## a free-standing (111) film of 2 cation layers cut from polar orthorhombic (Pca21) HfO2, polar axis c, bare
r2SCAN+rVV10 results
remark: not checked against measurements; the k-mesh can miss a band edge
electron affinity (from the bulk band edge, polarization's positive face): 1.94 eV
electron affinity (from the bulk band edge, polarization's negative face): 2.76 eV